Computed values

Q: What does HSE06@PBE give for the point defect Se_Te (6-fold site) in a sheet of As4 S3 Te3 (1 in 6) (remark: doubtful)?
A: The electron affinity (EA) is 4.67 eV.

Task: estimate the mBEEF result for the (010) surface plane of orthorhombic Al3 Ga1 In1 Sb5 (Imm2, No. 44) (6.6 Å film).
Answer: electron affinity (EA) 4.86 eV

Task: estimate the MS-B86bl result for a (100)-oriented slab of Ni1 O2 Rb3 (about 9 Å thick, with Cs for the outermost Rb).
Answer: electron affinity (EA) 0.99 eV

Task: estimate the WC result for the (010) surface of Ga4BNP4 (Cm) (5.4 Å film).
Answer: electron affinity (EA) 4.94 eV

Q: What does vdW-DF-cx give for the (010) surface plane of monoclinic Cs2 Na1 O4 V1 (P21/m, No. 11) (15.3 Å film)?
A: The electron affinity (EA) is 1.19 eV.

Q: What does hybrid DFT (HSE06) give for the (10-10) surface of RbAgF2 (R-3m) (4.7 Å film)?
A: The electron affinity (EA) is 2.14 eV.

Task: estimate the HSE12 result for the (100) surface plane of monoclinic Mg3 Pb4 Se7 (C2/m, No. 12) (8.3 Å film).
Answer: electron affinity (EA) 4.11 eV

Task: estimate the HISS result for a 2D sheet of rhombohedral H1 Te2 V1 (R3m, No. 160) (1 layer).
Answer: electron affinity (EA) 3.69 eV

Task: estimate the hybrid DFT (HSE06) result for a (001) film of NaSbS2 (about 11 Å thick, with Li for the outermost Na).
Answer: electron affinity (EA) 4.31 eV

Q: What does HISS give for the (010) surface of LuSeO3F (P21/m) (10.3 Å film)?
A: The electron affinity (EA) is 2.12 eV.

Q: What does DFT-LDA give for the (001) surface plane of monoclinic F2 O4 Pb2 Se1 (C2/c, No. 15) (8.3 Å film)?
A: The electron affinity (EA) is 3.21 eV.

Task: estimate the DFT-LDA result for the (010) surface plane of orthorhombic As1 Ga1 In4 Sb4 (Imm2, No. 44) (9.0 Å film).
Answer: electron affinity (EA) 4.21 eV

Q: What does DFT-LDA give for the (110) surface of Pb2Sn2S3Se (P4mm) (8.8 Å film)?
A: The electron affinity (EA) is 3.92 eV.

Q: What does TM give for the (11-20) surface plane of trigonal Al1 Ge1 P1 (P3m1, No. 156) (9.8 Å film)?
A: The electron affinity (EA) is 4.67 eV.

Task: estimate the DFT (r2SCAN) result for the (010) surface of Fe2P2O7 (P21/c) (4.9 Å film).
Answer: electron affinity (EA) 3.94 eV

Task: estimate the MS-B86bl result for the (001) surface plane of cubic Ca1 F6 Mn1 (Fm-3m, No. 225) (12.1 Å film).
Answer: electron affinity (EA) 5.39 eV

Q: What does DFT (r2SCAN) give for the (001) surface plane of orthorhombic Al1 Hg2 K1 S4 (I222, No. 23) (12.7 Å film)?
A: The electron affinity (EA) is 4.05 eV.

Task: estimate the BEEF-vdW result for the (11-20) surface plane of rhombohedral Ga4 N3 P1 (R3m, No. 160) (8.3 Å film).
Answer: electron affinity (EA) 4.60 eV

Q: What does optB88-vdW give for the (110) surface plane of cubic Au1 Ca1 Sn1 Y1 (F-43m, No. 216) (5.2 Å film)?
A: The electron affinity (EA) is 3.26 eV.

Q: What does HISS give for the (100) surface plane of orthorhombic Cd1 Hg3 Se5 Zn1 (Imm2, No. 44) (8.5 Å film)?
A: The electron affinity (EA) is 4.38 eV.

Q: What does HISS give for the (11-20) surface plane of trigonal Ag2 Ca1 S2 (P-3m1, No. 164) (8.3 Å film)?
A: The electron affinity (EA) is 3.12 eV.

Q: What does DFT (PBEsol) give for the (11-20) surface plane of trigonal Br6 Hg1 Rb1 Sc1 (P312, No. 149) (7.1 Å film)?
A: The electron affinity (EA) is 4.36 eV.

Task: estimate the revTPSS result for the (11-20) surface of Na4HgP2 (R-3m) (7.5 Å film).
Answer: electron affinity (EA) 2.79 eV

Q: What does HSE06+D3 give for a sheet of LaHCl2 (R3m) (3 layers) (remark: doubtful)?
A: The electron affinity (EA) is 2.57 eV.